Calculations on BeZn5S4Se2 in P3m1 with GGA-PBEsol yield a bulk modulus of 76 GPa.